Simulation summary

## AuHf18Sn5O48 (space group P2)
r²SCAN results
remark: the magnetic order is undecided
maximum atomic magnetic moment μ_max: 0.38 μB
magnetisation μ0M: 0.01 T

## Ca16AuTi15O48 (space group P-1)
r2SCANh results
remark: the magnetic order is undecided
maximum atomic magnetic moment μ_max: 0.38 μB
magnetisation μ0M: 0.01 T